Simulation summary

strained cells' levels (r²SCAN, without spin-orbit coupling) predicts that Ag2PtO3 (space group Cm) (temperature: 900, bands: hse06, carriers: electrons, doping: 19) has an electron DP constant of 4.3 eV.
HSE06 hybrid DFT gives FePt2SbO8 (space group Immm) (temperature: 300) a 4-phonon scattering normalised by total scattering for heat-transporting modes at 300 K (phonon Boltzmann equation, HSE06 hybrid DFT) of 5.4 % and a Λ at κ$_{cum}$/κ$_L$ = 0.5 (HSE06 phonon BTE, 300 K) of 114.7 nm.
r²SCAN+U+rVV10 predicts that V$_2$Te$_2$O$_7$F$_2$ (space group P$\bar{1}$) has a heat of formation of -1.99 eV/atom.
Boltzmann equation in PET-MAD, on a structure that the potential relaxed and DFT didn't gives YPaO$_4$ (space group I4$_1$/amd) (temperature: 300) a relative coherence contribution to the lattice thermal conductivity at 300 K (BTE, machine-learned potential) of 17.68 %, a fraction of the scattering of heat-carrying phonons arising from four-phonon (4ph) processes at 300 K in a Boltzmann transport calculation with a machine learning interatomic potential (MLIP) of 2.6 %, a thermal-conductivity-weighted median phonon mean free path at 300 K from the BTE with a machine-learning interatomic potential of 5.3 nm, an a-axis lattice thermal conductivity at 300 K (BTE, machine-learned potential) of 5.66 W/m-K, a phononic thermal conductivity κ$_{ph}$ parallel to the crystallographic b axis at 300 K from the BTE with a machine learning potential (MLP) of 5.66 W/m-K and a κ$_{ph}$ ∥ c (300 K, BTE, ML potential) of 5.48 W/m-K.
HSE06 hybrid DFT predicts that Ca$_3$Hf$_2$Ge$_2$Mo$_3$O$_{20}$ (space group C2/c) has an average volume per atom of 11.8 Å^3/atom.
r2SCAN meta-GGA gives LiSc$_2$MgZn$_2$Ga$_4$Al$_{14}$ (space group P4mm) an average volume per atom of 16.4 Å^3/atom.
HSE06 hybrid DFT gives SrCd$_3$O$_4$ (space group Cmmm) a net spin moment of 0.00 μB/atom.
r²SCAN+rVV10 gives AgCu$_2$TaSe$_4$ (space group P$\bar{4}$2m) a bulk modulus of 34 GPa.
r2SCAN meta-GGA gives Y$_2$TcRuBeB$_3$ (space group Pc) an average volume per atom of 13.0 Å^3/atom.
Boltzmann equation in the hybrid HSE06 gives MgAl$_2$SiP$_4$ (space group I$\bar{4}$2m) (temperature: 300) a mean phonon thermal conductivity at 300 K from Boltzmann transport with the HSE06 hybrid functional of 43.44 W/m-K, a κ$_L$ along the lowest-κ direction at 300 K (HSE06, BTE) of 42.98 W/m-K, a max/min LTC anisotropy at 300 K (DFT-HSE06 + BTE) of 1.02, an average phonon broadening relative to mode frequency at 300 K from the BTE with the HSE06 hybrid functional of 0.40 % and an off-diagonal share of the lattice thermal conductivity at 300 K in an HSE06 BTE calculation of 0.37 %.
r2SCAN meta-GGA predicts that MoN (space group P63/mmc) has a computed VBM–CBM gap of 0.00 eV. Experiment gives MoN (hexagonal, ordered, P63mc) a band gap of 0 eV (a metal, no gap).
r²SCAN+U predicts that Tb$_2$CrTaO$_7$ (space group P4$_1$22) has a bulk modulus of 193 GPa.